Simulation summary

gaseous MoMeCl5⁻, doublet, anion of: pentachloro(methyl)molybdenum / ωB97X-D3(BJ) / lowest Hirshfeld spin population among the chlorine atoms: -0.02 / maximum Hirshfeld atomic spin population for Cl: 0.05
amorphous In-Ga-Zn oxide (In:Ga:Zn = 1:2:1), O atom (bonded to 2 In and 2 Ga; 3.20 Å from the defect) at an O vacancy holding one H (charge -1; as H on metal; the missing O was bonded to 1 In, 1 Ga and 1 Zn; nearest metals In at 2.0 Å, Zn at 2.1 Å, Ga at 2.6 Å, Ga at 3.2 Å and Zn at 3.5 Å) / r2SCAN meta-GGA (remark: such values missed their lab check; a learned potential made the glass; metals trap two of the electrons, and in HSE06 such forms are almost never as stable as charge +1; includes a lasting rearrangement of the glass) / ¹⁷O quadrupolar coupling constant C_Q: 2.80 MHz / η<sub>Q</sub>: 0.55
NbSi<sub>2</sub> (niobium silicide) [P6<sub>2</sub>22, No. 180], Cu incorporated on the Si sublattice / LAK + defect scattering theory (remark: not checked against measurements) / direction-averaged residual resistivity per atomic percent in the dilute limit: 32.7 μΩ cm per at.%
bare (-111) surface of monoclinic HfO<sub>2</sub>, band of the umbrella of CH3 bonded to N (mixed with the antisymmetric deformation of CH3 bonded to N; 2 modes per cell) at the reacting site after the step SiMe3(NMe2) → SiMe3* + NMe2*, 1.3 nm² supercell / rev-vdW-DF2 (remark: not checked against measurements; the product may have lower forms) / IR intensity per cell from the dynamic dipole normal to the surface: 1.5 km/mol